Simulation summary

At the VASP (PBE, half hole) level, the F-Si(CH₂)-O-Si-H dimer structure at +2% strain shows an O(1s) core-electron binding energy shift of -0.89 eV, a Si 2p core-level shift of the left atom of 1.81 eV and a 2p core-level shift (CLS) of the right-hand silicon atom of 1.12 eV.
At the VASP (PBE, initial state) level, the H₃CO–Si(O)–Si–OH surface dimer shows an O(1s) core-electron binding energy shift of 0.00 eV, a Si 2p core-level shift of the left atom of 0.56 eV and a 2p core-level shift (CLS) of the right-hand silicon atom of 0.36 eV.
At the VASP (PBE, half hole) level, the sulfur-bridged dimer H-Si(O)(O)-S-Si-OH strained by −1% shows an O(1s) core-electron binding energy shift of 0.27 eV and a 2p core-level shift (CLS) of the right-hand silicon atom of 1.49 eV.
According to VASP (PBE, half hole), the Si(O)(O)–Si dimer bearing H₃CO on the left and CH₃ on the right (+1% applied strain) has an O(1s) core-electron binding energy shift of 0.60 eV and a Si 2p core-level shift of the left atom of 2.73 eV.
According to r²SCAN ΔSCF with a full core hole, the Si(O)(O)–Si dimer bearing HO on the left and OH on the right (+1% applied strain) has an O(1s) core-electron binding energy shift of 0.57 eV, a Si 2p core-level shift of the left atom of 2.48 eV and a 2p core-level shift (CLS) of the right-hand silicon atom of 0.98 eV.
According to VASP (PBE, initial state), the Si(O)(O)–Si dimer bearing H₃CO on the left and OH on the right (−2% applied strain) has an O(1s) core-electron binding energy shift of 0.12 eV and a Si 2p core-level shift of the left atom of 1.58 eV.
According to Quantum ESPRESSO (PBE, equivalent core), the CH₂-bridged silicon dimer functionalized with H₃C (left) and OH (right) has an O(1s) core-electron binding energy shift of 0.16 eV and a Si 2p core-level shift of the left atom of 0.65 eV.
According to Quantum ESPRESSO (PBE, equivalent core), the H₂N–Si(NH)–O–Si–H surface dimer has an O(1s) core-electron binding energy shift of -0.41 eV, a Si 2p core-level shift of the left atom of 1.80 eV and a 2p core-level shift (CLS) of the right-hand silicon atom of 1.30 eV.
At the VASP (PBE, half hole) level, a +1.5% strained surface of H₃CO–Si(NH)–CH₂–Si–H dimers shows an O(1s) core-electron binding energy shift of 0.22 eV and a Si 2p core-level shift of the left atom of 1.14 eV.
According to Quantum ESPRESSO (PBE, equivalent core), a surface with H-Si-S-Si-OH dimer units has an O(1s) core-electron binding energy shift of 0.11 eV, a Si 2p core-level shift of the left atom of 0.49 eV and a 2p core-level shift (CLS) of the right-hand silicon atom of 1.40 eV.
According to VASP (PBE, half hole), the oxygen-bridged dimer F-Si(O)-O-Si-CH₃ strained by +1% has an O(1s) core-electron binding energy shift of -0.86 eV, a Si 2p core-level shift of the left atom of 2.30 eV and a 2p core-level shift (CLS) of the right-hand silicon atom of 1.12 eV.
According to Quantum ESPRESSO (PBE, equivalent core), the −1%-strained H₃CO–Si(NH)–O–Si–H dimer structure has an O(1s) core-electron binding energy shift of 0.49 eV and a Si 2p core-level shift of the left atom of 1.97 eV.